1. Pb2SnTiO6 in Pmm2: LDA (remark: doubtful: it includes the strain energy of another functional's geometry) formation energy -2.17 eV/atom
2. TaZrSe₄ in P3̄m1: PBE+D3(BJ) formation energy -0.98 eV/atom
3. ordered In₀.₇₅Al₀.₂₅P in I2₁2₁2₁: RPBE formation energy -0.33 eV/atom
4. LiCoSc2 in Fm-3m: SevenNet-0 (machine-learned potential) formation energy -0.17 eV/atom
5. MoSi₂C₃ in P3m1: PBEsol (remark: doubtful: it includes the strain energy of another functional's geometry) formation energy 0.03 eV/atom
6. RhCu in Pmma: PBE formation energy 0.12 eV/atom
7. ZrNb₂IrSi₄ in Pm: PET-OMat-S (machine-learned potential) formation energy -0.55 eV/atom
8. ordered Sn₀.₂Si₀.₈C in R3m: LDA formation energy 0.07 eV/atom